Simulation summary

Ba3Ga2Sb4 (C2/m), hole carriers by HSE06 with spin–orbit coupling => Seebeck coefficient at 900 K (doping 1e+18 per cm³) 0 μV/K, Seebeck coefficient at 900 K (doping 1e+19 per cm³) 1 μV/K, Seebeck coefficient at 900 K (doping 1e+20 per cm³) 8 μV/K